{"compound": "La2Mn2SiO7", "space_group": "P-421m", "method": "DFT (r2SCAN)", "formation energy [eV/atom]": -3.0}
{"compound": "SrSe·2H2O", "space_group": "P4mm", "method": "r²SCAN+rVV10", "formation energy [eV/atom]": -1.4}
{"compound": "K2Cu3Mn3O12", "space_group": "P2", "method": "r²SCAN+U", "formation energy [eV/atom]": -1.4}
{"compound": "KNbSe2", "space_group": "P63/mmc", "method": "r²SCAN+rVV10", "formation energy [eV/atom]": -1.2}
{"compound": "GdPd6Pt", "space_group": "Fm-3m", "method": "DFT (r2SCAN)", "formation energy [eV/atom]": -0.5}
{"compound": "Co6RhPd", "space_group": "P-6m2", "method": "DFT (r2SCAN)", "formation energy [eV/atom]": 0.0}
{"compound": "BaReO3", "space_group": "P63/mmc", "method": "DFT (r2SCAN)", "formation energy [eV/atom]": -2.3}
{"compound": "Li3TlI4", "space_group": "Pmn21", "method": "DFT (PBE)", "formation energy [eV/atom]": -1.1}